{"compound": "CuAl5", "space_group": "P-3m1", "method": "PET-OMat-S (machine-learned potential)", "remark": "without LO-TO splitting", "maximum zone-center phonon frequency (no LO-TO splitting) [1/cm]": 322}
{"compound": "MoV2TaC4", "space_group": "Pmm2", "method": "HSE06", "calculated E_g [eV]": 0.00}
{"compound": "Ni4CuAgAl6", "space_group": "C2/m", "method": "optB86b-vdW", "remark": "doubtful: it includes the strain energy of another functional's geometry", "formation energy per atom [eV atom⁻¹]": -0.46}
{"compound": "PN2F5", "space_group": "P1", "method": "rVV10", "crystal density [g/cc]": 2.011, "average nearest-neighbor distance ⟨d_NN⟩ [Å]": 1.463, "shortest F–X distance (X in the first shell) [Å]": 1.568, "longest F–neighbour distance in the first coordination sphere [Å]": 1.610}
{"compound": "NbAu5", "space_group": "Cmmm", "system": "-2.4% uniaxial deformation along [001]", "method": "r²SCAN", "mean atomic volume [A^3/atom]": 17.6}
{"compound": "CaMg2WO6", "space_group": "R3", "method": "PBEsol", "elastic stiffness coefficient c44 [GPa]": 59.32, "highest Gamma-point phonon wavenumber of the calculated cell [1/cm]": 781.3, "Poisson's ratio from the Hill-averaged bulk and shear moduli": 0.288, "longitudinal sound velocity v_l (polycrystalline) [km s⁻¹]": 6.337, "speed of sound (shear waves, polycrystal) [km s⁻¹]": 3.457, "Debye temperature derived from elastic moduli [K]": 509.1}
{"compound": "Ag2InGaSe4", "space_group": "I-4", "method": "HSE06", "formation energy per atom [eV atom⁻¹]": -0.57}
{"compound": "H2AsPZrO6", "space_group": "P3m1", "method": "rVV10", "remark": "doubtful: two programs disagree under rVV10", "average electron effective mass [m0]": 0.95}